First-principles data

At the PBEsol on HSE06 geometries level, the hafnium-silicon pair (Hf(Al)–Si(Al)) in theta-alumina (charge -1, spin 1/2, on the Al site with 4 O at a mean 1.77 Å and the Al site with 6 O at a mean 1.93 Å, about Cs symmetry, nucleus: Hf with 6 O at 2.03 to 2.35 Å, part of the defect and with the most spin) shows a net unpaired spin inside the atomic Voronoi polyhedron of 0.288 electrons.

At the r2SCAN on HSE06 geometries level, the zinc-lithium pair (Zn(Si)–Liᵢ) in silicon (charge 0, spin 1/2, about C1 symmetry, nucleus: Si with 3 Si at 2.33 to 2.37 Å, 1 Zn at 2.50 Å and 1 Li at 2.68 Å, with the most spin) (remark: probably depends on the cell's size) shows a net unpaired spin inside the atomic Voronoi polyhedron of 0.146 electrons.

At the DD-PBE0 on HSE06 geometries level, a molybdenum substitutional on silicon in 4H-silicon carbide (4H polytype, charge +1, spin 1/2, on the quasi-cubic site of Si, about Cs symmetry, nucleus: Mo with 4 C at 1.97 to 2.01 Å, part of the defect and with the most spin) shows a net unpaired spin inside the atomic Voronoi polyhedron of 0.760 electrons.

According to hybrid DFT (HSE06), the nitrogen-titanium pair (N(O)–Ti(Hf)) in m-hafnium oxide (charge 0, spin 1/2, on the O site with 3 Hf at a mean 2.08 Å, about C1 symmetry, nucleus: Ti with 6 O at 1.87 to 2.29 Å and 1 N at 1.95 Å, part of the defect, 1.95 Å from the atom with the most spin) (remark: this charge is never the stable one) has a net unpaired spin inside the atomic Voronoi polyhedron of -0.027 electrons, a s-orbital spin population in the atom's PAW sphere of -0.002 electrons, an integrated p spin density inside the atomic PAW sphere of -0.002 electrons and a d-orbital spin population in the atom's PAW sphere of -0.030 electrons.